{"formula": "ScSb3STe5", "case": "free-standing 2D crystal", "xc": "GGA-PBEsol", "remark": "doubtful", "valence band maximum below the vacuum level [eV]": 4.68}
{"formula": "romarchite (SnO)", "case": "free-standing 2D crystal, 2 layers", "xc": "r2SCAN+D3(BJ)", "valence band maximum below the vacuum level [eV]": 4.69, "measured": "SnO (P4/nmm): ionisation energy 4.65 eV (film, p-type, measured in air, photoelectron spectroscopy in air)"}
{"formula": "SnCd2F6", "sg": "I4/mmm", "case": "(100) surface, 4.0 Å film", "xc": "HSE06@PBE", "valence band maximum below the vacuum level [eV]": 6.86}
{"formula": "LaOBiS2", "sg": "P4/nmm, no. 129", "case": "free-standing 2D crystal, 2 layers", "xc": "vdW-DF", "valence band maximum below the vacuum level [eV]": 5.19}
{"formula": "WSSe", "case": "sheet", "xc": "r2SCAN meta-GGA", "remark": "doubtful", "valence band maximum below the vacuum level [eV]": 5.96}
{"formula": "BPC2(110)", "sg": "P2221, no. 17", "case": "11.4 Å film", "xc": "GGA-PBEsol", "valence band maximum below the vacuum level [eV]": 5.05}
{"formula": "rock-salt PbTe(001)", "case": "9.7 Å film", "xc": "HSE06@PBE", "valence band maximum below the vacuum level [eV]": 4.66, "measured": "PbTe (Fm-3m): ionisation energy 4.9 eV (photoemission threshold)"}
{"formula": "ordered BiSbS1.5Te1.5", "case": "neutral V_Te (site 1 of 3) in a sheet, 20-atom cell", "xc": "GGA-PBE", "remark": "doubtful", "valence band maximum below the vacuum level [eV]": 5.63}